Simulation summary

| Formula | Symmetry | Case | Theory | Strain normal to the (0001) plane [%] |
|---|---|---|---|---|
| TaVN2 | P-6m2 | +2% biaxial strain in the (0001) plane | r2SCAN | -0.590 |
| LaIr3 | R-3m | +0.8% biaxial strain in the (0001) plane | PBEsol | -0.585 |
| Ni1 Pd1 | R3̄m | under biaxial strain of -2% in the (0001) plane | PBEsol | 1.529 |
| HgAs2O6 | P-31m | +1.5% biaxial strain in the (0001) plane | PBEsol | -1.466 |
| Ba1 Bi2 Mg2 | P3̄m1 | under biaxial strain of -1.5% in the (0001) plane | PBE | 0.955 |
| Bi3 Ga2 In1 | P3m1 | under biaxial strain of -1.6% in the (0001) plane | PBEsol | 1.194 |
| C1 Ca1 F1 K1 O3 | P6̄m2 | under biaxial strain of +1% in the (0001) plane | r2SCAN | -0.452 |
| Bi2 Se1 | P3̄m1 | under biaxial strain of +1% in the (0001) plane | r²SCAN+D3(BJ) | -1.055 |
| Nb1 Ta1 Te4 | P6̄m2 | under biaxial strain of -1% in the (0001) plane | rev-vdW-DF2 | 0.413 |
| titanium disulfide | P3̄m1 | under biaxial strain of +1% in the (0001) plane | PBE+D3(BJ) | -0.384 |
| 2H-SiC | P63mc | +0.75% biaxial strain in the (0001) plane | r2SCAN | -0.126 |
| iridium diselenide | P3̄m1 | under biaxial strain of +1.2% in the (0001) plane | PBE+D3(BJ) | -0.967 |
| Al3 Ga5 Se8 | P3m1 | under biaxial strain of +3% in the (0001) plane | PBE+D3(BJ) | -1.778 |
| Cd2 S3 Se1 Zn2 | P3m1 | under biaxial strain of +3% in the (0001) plane | PBEsol | -2.193 |
| Ge3 N8 Si3 | P6̄ | under biaxial strain of -1% in the (0001) plane | PBEsol | 0.447 |
| δ-molybdenum mononitride | P6₃mc | under biaxial strain of +2.25% in the (0001) plane | LDA | -1.424 |
| RuRhCo2 | P3m1 | -1.5% biaxial strain in the (0001) plane | PBEsol | 1.037 |
| 2H-SnS2 | P-3m1 | +1.6% biaxial strain in the (0001) plane | PBE+D3(BJ) | -1.556 |
| Mg1 O6 Sn2 Zn1 | R3 | under biaxial strain of +1.2% in the (0001) plane | PBEsol | -0.943 |
| Co6 Ge6 Mg1 | P6/mmm | under biaxial strain of -3% in the (0001) plane | PBEsol | 1.551 |
| S1 Se1 Te1 Zn3 | P3m1 | under biaxial strain of +0.75% in the (0001) plane | PBE | -0.438 |
| Ag2 Br1 Cl1 | R3̄m | under biaxial strain of +3% in the (0001) plane | PBE | -4.358 |
| Y2Sc5N7 | R-3m | +1% biaxial strain in the (0001) plane | LDA | -0.506 |
| Cs1 K2 | P6₃/mmc | under biaxial strain of -2% in the (0001) plane | LDA | 1.405 |